{"compound": "the aqueous cleavage of the Sc-O bond of Sc(OH)F(H2O)-OSc(OH)2(H2O) (a cluster model of Sc2O3) by HF with H3O⁺", "system": "3 further explicit waters, etchant at 1 mol/L, its parts already together, a path on which the metal first binds the new group", "method": "B3LYP-D4/C-PCM", "remark": "this method missed its lab check; the metal has fewer neighbors than in many solids, so may react far more easily than its film; the metal may hold too few waters; ωB97M-V's barriers on metals are below measured ones; forms with a further bridge, which can be much lower, were left out", "Gibbs energy change at 25 °C on going from the structure at the foot of the ωB97M-V barrier to the one at its top [kJ mol⁻¹]": 43.5}
{"compound": "Si nitride Si-N bond cleavage by HF2⁻ (Si(NHSiH3)(NH2)2-NHSiH3 cluster, aqueous phase)", "system": "with 3 extra explicit water molecules and 1 M etchant, via an associative route", "method": "B3LYP-D4/C-PCM", "remark": "this method missed its lab check; probably overstates the barrier, as another protonated group would leave first; ωB97M-V's Si-N barriers are far below those from measured etch rates", "Gibbs energy change at 25 °C on going from the structure at the foot of the ωB97M-V barrier to the one at its top [kJ mol⁻¹]": 56.4}
{"compound": "oxidation of the Ge–H bond in the SiGe cluster model Ge(SiH3)2(OH)–H by HO2⁻ in water", "system": "with 3 extra water molecules treated explicitly, 1 mol L⁻¹ etchant, oxidation via a multistep mechanism", "method": "B3LYP-D4/C-PCM", "remark": "this method missed its lab check; ωB97M-V's barriers for Ge and SiGe are far above those from measured etch rates", "Gibbs energy change at 25 °C on going from the structure at the foot of the ωB97M-V barrier to the one at its top [kJ mol⁻¹]": 105.1}
{"compound": "wet-etch step in which HF in water breaks the Si-N bond of the SiBN cluster model Si(NH2)3-NHBH2", "system": "with 3 extra explicit water molecules and 1 M etchant, via an associative route", "method": "B3LYP-D4/C-PCM", "remark": "this method missed its lab check; probably overstates the barrier, as another protonated group would leave first; ωB97M-V's Si-N barriers are far below those from measured etch rates", "Gibbs energy change at 25 °C on going from the structure at the foot of the ωB97M-V barrier to the one at its top [kJ mol⁻¹]": 109.7}